With r2SCAN+rVV10, we obtain for V2F9 in P21/c a magnetic moment of 0.00 μB per atom.
With r2SCAN+rVV10, we obtain for MgP4 (magnesium tetraphosphide) in P21/c a magnetic moment of 0.00 μB per atom.
With r2SCAN+rVV10, we obtain for K47Mg8Cd2I63 in Pmm2 a magnetic moment of 0.00 μB per atom.
Calculations on Mo6Os7Ir2N3 in Cm with r²SCAN yield a magnetic moment of 0.00 μB per atom.
Calculations on Hf10SnO21 in P-1 with PBEsol yield a magnetic moment of 0.00 μB per atom.
Calculations on Na3LiAl4Te8 in P-4 with r²SCAN yield a magnetic moment of 0.00 μB per atom.
With r²SCAN, we obtain for CoNi5Al2 in I4/mmm a magnetic moment of 0.37 μB per atom.
Calculations on Sr15Co2Sc2Ti6O35 in P-1 with r²SCAN yield a magnetic moment of 0.00 μB per atom.